DFT results

We ran r²SCAN on Mn3Ni4Al [I4/mmm] and found that its unscreened free-electron (Drude) plasma energy is 5.95 eV, its unscreened plasma energy (minimum over polarisation directions) is 5.60 eV, its energy of the lowest plasmon mode is 15.00 eV, its quasi-static Q_LSPR (−ε_1/ε_2) at 633 nm is 0.08, its absorptance averaged over the solar spectrum in the opaque limit is 41 % and its visible light transmittance of a 10 nm film is 34 %.